Computed values

With r2SCAN, we obtain for an In atom (neighbours O at 2.09, 2.12, 2.16, 2.16 and 2.21 Å; nearest metal Ga at 3.00 Å; 4.37 Å from the defect) at interstitial H (charge 0; as H on metal; nearest metals Zn at 1.7 Å, Zn at 1.8 Å, In at 3.0 Å, Zn at 3.1 Å and Ga at 3.5 Å) in low-density amorphous InGaZnO$_4$ (5.24 g/cm³) (remark: a learned potential made the glass; the structure isn't a minimum in HSE06; this method's Ga and In couplings were 30 to 70% too small in two measured radicals; the isotropic part lacks core polarization; this form is never the stable one in HSE06) an isotropic ¹¹⁵In hyperfine coupling of -52.1 MHz, a principal ¹¹⁵In hyperfine value (smallest in size) of -46.7 MHz, a principal ¹¹⁵In hyperfine value (middle in size) of -54.5 MHz and a principal ¹¹⁵In hyperfine value (largest in size) of -55.0 MHz.